Computed values

The reaction C7H18NSi* → CH2* + C6H16NSi* at a full inhibitor layer of (diethylamino)trimethylsilane (bound by SiMe3(NEt2) → SiC7H18N* + ½ H2; 2.0 per nm²) on clean W(110) (1.48 nm² supercell) was studied in transition-state theory on rev-vdW-DF2//r2SCAN+rVV10 (remark: r2SCAN+rVV10 missed its lab check on layers' densities and losses; with estimated vibrations), where its E<sub>a</sub>(forward, 250 °C) in the Arrhenius rate law equals 0.06 eV, its log10 of the forward rate coefficient in s⁻¹ at 250 °C equals 12.1 and its log10 of the forward turnover frequency in s⁻¹ at 250 °C, neglecting the reverse reaction equals 12.0.
The reaction C5H9O2* → C5H9O* + O* at a full inhibitor layer of pivalic acid (bound by tBuCOOH → C5H9O2* + ½ H2; 3.9 per nm²) on bare (100) face of TiN (1.78 nm² supercell) was studied in transition-state theory on optB88-vdW//r2SCAN+rVV10 (remark: r2SCAN+rVV10 missed its lab check on layers' densities and losses; with estimated vibrations), where its E<sub>a</sub>(forward, 250 °C) in the Arrhenius rate law equals 1.87 eV, its log10 of the forward rate coefficient in s⁻¹ at 250 °C equals -4.7 and its log10 of the forward turnover frequency in s⁻¹ at 250 °C, neglecting the reverse reaction equals -4.7.
Within transition-state theory on r2SCAN+rVV10, the reaction C4H10O3P* → C4H9O3P + H* at a full inhibitor layer of butylphosphonic acid (bound by BuPO3H2 → PC4H10O3* + ½ H2; 4.8 per nm²) on bare Pt(111) (1.67 nm² cell) (remark: this method missed its lab check on layers' densities and losses; the reference surface relaxed to a lower form) is found to have an E<sub>a</sub>(forward, 250 °C) in the Arrhenius rate law of 0.73 eV, a log10 of the forward pre-exponential factor (in s⁻¹) at 250 °C of 13.2, a log10 of the forward rate coefficient in s⁻¹ at 250 °C of 6.2 and a log10 of the reverse rate constant in s⁻¹ at 250 °C of 10.2.
The reaction C4H9S* → C4H8 + SH* at a full inhibitor layer of butanethiol (bound by BuSH → C4H9S* + H*; 4.4 per nm²) on bare (010) surface plane of NiSi (Pnma indexing, shortest cell edge along b) (1.13 nm² supercell) was studied in transition-state theory on rev-vdW-DF2//r2SCAN+rVV10 (remark: r2SCAN+rVV10 missed its lab check on layers' densities and losses; the slab has a lower form; with estimated vibrations), where its E<sub>a</sub>(forward, 250 °C) in the Arrhenius rate law equals 1.32 eV, its log10 of the forward rate coefficient in s⁻¹ at 250 °C equals 0.8, its log10 of the reverse rate constant in s⁻¹ at 250 °C equals 9.3, its Arrhenius activation energy for desorption of the gaseous product at 250 °C equals 0.44 eV and its log10 k in s⁻¹ for the product desorption step at 250 °C equals 12.8.
Within transition-state theory on ωB97M-V//r2SCAN+rVV10, the reaction C8H11O3Si* + H* → C8H12O3Si at a full inhibitor layer of trimethoxy(phenyl)silane (bound by SiPh(OMe)3 + H* → SiC8H11O2* + CH4O; 2.5 per nm²) on amorphous HfO2 with 6.7 OH per nm² (1.19 nm² cell) (remark: r2SCAN+rVV10 missed its lab check on layers' densities and losses; an unconfirmed saddle; one patch of a glass that a learned potential made; with estimated vibrations) is found to have an E<sub>a</sub>(forward, 250 °C) in the Arrhenius rate law of 1.23 eV, a log10 of the forward rate coefficient in s⁻¹ at 250 °C of 1.1 and a log10 of the reverse rate constant in s⁻¹ at 250 °C of 7.8.
Within transition-state theory on optB88-vdW//r2SCAN+rVV10, the reaction C4H11O3Si* → C4H9* + H2O3Si* at a full inhibitor layer of butyltrihydroxysilane (bound by Si(nBu)(OH)3 → SiC4H11O3* + ½ H2; 5.4 per nm²) on bare Cu(111) (1.48 nm² cell) (remark: r2SCAN+rVV10 missed its lab check on layers' densities and losses; the reference surface relaxed to a lower form; with estimated vibrations) is found to have an E<sub>a</sub>(forward, 250 °C) in the Arrhenius rate law of 2.89 eV, a log10 of the forward rate coefficient in s⁻¹ at 250 °C of -14.2 and a log10 of the forward turnover frequency in s⁻¹ at 250 °C, neglecting the reverse reaction of -14.2.
The reaction C4H11OSi* → CH2* + C3H9OSi* at a full inhibitor layer of methoxytrimethylsilane (bound by SiMe3(OMe) → SiC4H11O* + ½ H2; 2.5 per nm²) on clean Ru(0001) (1.57 nm² supercell) was studied in transition-state theory on r2SCAN+rVV10 (remark: this method missed its lab check on layers' densities and losses; an unconfirmed saddle; some of the layer's molecules broke further as it was packed; with estimated vibrations), where its E<sub>a</sub>(forward, 250 °C) in the Arrhenius rate law equals 0.23 eV, its log10 of the forward pre-exponential factor (in s⁻¹) at 250 °C equals 13.5, its log10 of the forward rate coefficient in s⁻¹ at 250 °C equals 11.3 and its log10 of the forward turnover frequency in s⁻¹ at 250 °C, neglecting the reverse reaction equals 11.3.
Within transition-state theory on rev-vdW-DF2//r2SCAN+rVV10, the reaction SiC5H14N* → SiC4H12N* + CH* + H* at a full inhibitor layer of (dimethylamino)trimethylsilane (bound by SiMe3(NMe2) → SiC5H14N* + ½ H2; 1.9 per nm²) on clean Ir(111) (1.59 nm² supercell) (remark: r2SCAN+rVV10 missed its lab check on layers' densities and losses; with estimated vibrations) is found to have an E<sub>a</sub>(forward, 250 °C) in the Arrhenius rate law of 0.42 eV, a log10 of the forward rate coefficient in s⁻¹ at 250 °C of 9.0 and a log10 of the forward turnover frequency in s⁻¹ at 250 °C, neglecting the reverse reaction of 9.0.